First-principles data

Mg6Sn5Bi in Immm, (001) surface, 21.7 Å film | PBEsol | work function Φ 3.86 eV
TiCr2Te6 in C2/m, #12 | HSE06 | magnetization M 0.61 μ_B/atom
Hf3Zr3CoIn2 in P-62m, #189 | r²SCAN | near-Fermi-level density of states (DOS, window half-width ≈ 0.4 eV) 0.963 states/eV per atom
La2Pd6B in P-3m1, #164, (0001) surface, 10.6 Å film | HSE12s | near-Fermi-level density of states (DOS, window half-width ≈ 0.2 eV) 0.234 states/eV per atom
Zr3Fe2Rh, (110) film, about 9 Å thick ({110} on the underlying cubic axes), with Ru for the outermost Fe | HSE12 | near-Fermi-level density of states (DOS, window half-width ≈ 0.2 eV) 0.391 states/eV per atom
CuBS2 in P21, #4 | r²SCAN | ΔE_f -0.40 eV/atom
InAl2Sb3 in C2, (100) surface, 13.3 Å film | HSE06 | ionization potential (IP) 5.09 eV
BiSO in I4/mmm, #139, neutral V_{O}, 30-atom cell, from the pure elements | r2SCAN+D3(BJ) | E_form 3.70 eV
MnCoGa in I4mm, #107, (100) surface, 5.9 Å film | r²SCAN | near-Fermi-level density of states (DOS, window half-width ≈ 0.2 eV) 0.378 states/eV per atom | spin polarization around the Fermi energy 6.04 % | largest local spin magnetic moment μ_spin 4.014 μ_B
Zr2TiGe2 in P4/mbm, (100) surface, 10.4 Å film | OFR2 (remark: doubtful: it includes the strain energy of another functional's geometry) | γ_surf 2.29 J/m^2
TaCo5Al4 in P4/mmm, #123 | MACE-MPA-0 (machine-learned potential) | lowest zone-centre optic mode frequency (negative when imaginary) 70.21 1/cm
Bi2I5Br in P1, #1 | rVV10 | compression modulus 14 GPa
K2MnH6 in Fm-3m, (110) surface, 5.7 Å film | MS0 | largest local spin magnetic moment μ_spin 3.005 μ_B
NbTi5Si6 in Immm, #71, neutral C_{i}, 24-atom cell | HSEsol | near-Fermi-level density of states (DOS, window half-width ≈ 0.4 eV) 0.416 states/eV per atom
Cs4KAu5 in P4/mmm, #123 | WC | effective mass of electrons 0.21 m0
Zr2N2O in I4/mmm, #139 | SevenNet-0 (machine-learned potential) | polycrystalline shear modulus in the Voigt-Reuss-Hill approximation 27.47 GPa | polycrystalline Young's modulus (Hill) 77.04 GPa | single-crystal elastic constant C11 147.2 GPa | single-crystal elastic constant C12 107.9 GPa | single-crystal elastic constant C13 118.7 GPa | single-crystal elastic constant C33 242.6 GPa